We ran r2SCAN meta-GGA on Rb2Cd(CO3)2 in R-3m and found that its hole effective mass in the ab plane is 1.8 m₀ and its hole mass parallel to the c-axis is 40 m₀.
When CsNaCdSe2 in I-4m2 is calculated with r2SCAN+rVV10, the hole effective mass in the ab plane is 3.4 m₀ and the hole mass parallel to the c-axis is 0.46 m₀.
When CaCr₂LaO₆ in Pmn2₁, No. 31 is calculated with r2SCAN+U, the hole mass along the b-axis is 7.5 m₀, the hole mass parallel to the c-axis is 8.8 m₀ and the hole effective mass along the a axis is 9.2 m₀.
We ran r2SCAN+rVV10 on NaCu2TeCl8 in P-1 and found that its hole eff. mass (5° from [111]) is 0.61 m₀, its hole eff. mass (15° from [1−1−1]) is 3.7 m₀ and its hole eff. mass (16° from [01−1]) is 15 m₀.
When BaBe₂Cl₈Sr in R-3, No. 148 is calculated with r2SCAN+rVV10, the hole effective mass in the ab plane is 5.3 m₀ and the hole mass parallel to the c-axis is 7.0 m₀.
When Rb2Li14Pd3O14 in Immm is calculated with r2SCAN meta-GGA, the hole effective mass along the a axis is 4.0 m₀, the hole mass along the b-axis is 5.1 m₀ and the hole mass parallel to the c-axis is 40 m₀.
We ran r2SCAN meta-GGA on LaO₁₂Sr₃V₃ in Cm, No. 8 and found that its hole mass along the b-axis is 2.8 m₀ and its hole eff. mass (21° from [101]) is 27 m₀.
We ran r2SCAN meta-GGA on LaN₃V in P1, No. 1 and found that its hole effective mass at 6° from the b axis is 2.0 m₀, its hole eff. mass (14° from [101]) is 3.4 m₀ and its hole effective mass at 19° from the a* axis is 5.2 m₀.
We ran r2SCAN+rVV10 on Br₄Pd₄Te₃ in P-1, No. 2 and found that its hole eff. mass (16° from [101]) is 1.9 m₀, its hole eff. mass (16° from [10−1]) is 4.8 m₀ and its hole effective mass at 5° from the b axis is 9.0 m₀.
When CsPbRbS₂ in C2/m, No. 12 is calculated with r2SCAN+rVV10, the hole mass along the b-axis is 0.81 m₀, the effective hole mass along a direction tilted 2° from the c axis is 2.8 m₀ and the hole effective mass at 2° from the a* axis is 15 m₀.
We ran r2SCAN+rVV10 on AlAs₃In₂ in I-4m2, No. 119 and found that its hole effective mass in the ab plane is 0.36 m₀ and its hole mass parallel to the c-axis is 0.48 m₀.
When TbAsO4 in I41/amd is calculated with r2SCAN meta-GGA, the hole effective mass in the ab plane is 2.5 m₀ and the hole mass parallel to the c-axis is 6.0 m₀.
We ran r2SCAN meta-GGA on Sr2H3Cl in P-3m1 and found that its hole effective mass in the ab plane is 0.27 m₀ and its hole mass parallel to the c-axis is 3.8 m₀.
We ran r2SCAN meta-GGA on Ca₂GdO₆Sb in Pc, No. 7 and found that its hole effective mass at 12° from the normal to the ab plane is 3.8 m₀, its hole mass along the b-axis is 6.2 m₀ and its m* of holes at 12° from the a-axis is 7.7 m₀.
When Al₄O₇Pb in Pmn2₁, No. 31 is calculated with r2SCAN meta-GGA, the hole mass along the b-axis is 1.9 m₀, the hole mass parallel to the c-axis is 3.1 m₀ and the hole effective mass along the a axis is 5.2 m₀.
We ran r2SCAN+rVV10 on C₂₄H₁₆HgMn₂N₄S₆Sb₂ in P-1, No. 2 and found that its hole eff. mass (5° from [110]) is 17 m₀.
When C₈H₇FO₃ in C2, No. 5 is calculated with r2SCAN+rVV10, the hole effective mass along the a axis is 1.6 m₀ and the hole mass along the b-axis is 3.2 m₀.
We ran r2SCAN meta-GGA on Hf₂InNi₂Sb in I-42d, No. 122 and found that its hole effective mass in the ab plane is 0.81 m₀ and its hole mass parallel to the c-axis is 0.84 m₀.
We ran r2SCAN+rVV10 on CsO₈ in Immm, No. 71 and found that its hole mass parallel to the c-axis is 12 m₀, its hole mass along the b-axis is 12 m₀ and its hole effective mass along the a axis is 15 m₀.
When F₅NaTc in C2/c, No. 15 is calculated with r2SCAN meta-GGA, the hole effective mass along the a axis is 13 m₀ and the hole mass along the b-axis is 17 m₀.
We ran r2SCAN meta-GGA on Ag₂NbO₆Ta in P4/mmm, No. 123 and found that its hole effective mass in the ab plane is 1.9 m₀ and its hole mass parallel to the c-axis is 1.9 m₀.
We ran r2SCAN+U on cobalt pyrophosphate in P2₁/c, No. 14 and found that its hole effective mass at 17° from the a* axis is 14 m₀, its effective hole mass along a direction tilted 17° from the c axis is 21 m₀ and its hole mass along the b-axis is 38 m₀.
We ran r2SCAN meta-GGA on AgBiO₆Y₂ in R3, No. 146 and found that its hole effective mass in the ab plane is 5.9 m₀ and its hole mass parallel to the c-axis is 17 m₀.
When HgO₆Ru₂ in P-31m, No. 162 is calculated with r2SCAN meta-GGA, the hole effective mass in the ab plane is 1.0 m₀ and the hole mass parallel to the c-axis is 1.8 m₀.
When RbIn2TaCl8 in P2/m is calculated with r2SCAN+rVV10, the effective mass of holes in the [101] direction is 0.46 m₀, the hole mass along the b-axis is 0.75 m₀ and the hole eff. mass (13° from [10−1]) is 14 m₀.
We ran r2SCAN meta-GGA on LaNpO2Cl2 in P4mm and found that its hole effective mass in the ab plane is 7.2 m₀.
When AmGeO₈P₂ in C2/m, No. 12 is calculated with r2SCAN meta-GGA, the hole mass along the b-axis is 19 m₀.
We ran r2SCAN meta-GGA on calcium oxalate in Pmna, No. 53 and found that its hole mass along the b-axis is 7.2 m₀, its hole mass parallel to the c-axis is 23 m₀ and its hole effective mass along the a axis is 36 m₀.
When calcium pyroniobate in C2/m, No. 12 is calculated with r2SCAN meta-GGA, the effective hole mass along a direction tilted 4° from the c axis is 2.3 m₀, the hole effective mass at 4° from the a* axis is 3.2 m₀ and the hole mass along the b-axis is 5.6 m₀.
When Ni₃O₂₄P₆Sn₂V in R3, No. 146 is calculated with r2SCAN+U, the hole effective mass in the ab plane is 40 m₀.
When Rb2K3InBr6 in C2/m is calculated with r2SCAN+rVV10, the hole eff. mass (22° from [10−1]) is 3.2 m₀, the hole eff. mass (20° from [101]) is 5.6 m₀ and the hole mass along the b-axis is 7.2 m₀.
We ran r2SCAN+rVV10 on C₄H₇N₈NaO₃ in P-1, No. 2 and found that its m* of holes at 4° from the a-axis is 3.9 m₀ and its hole effective mass at 4° from the b axis is 24 m₀.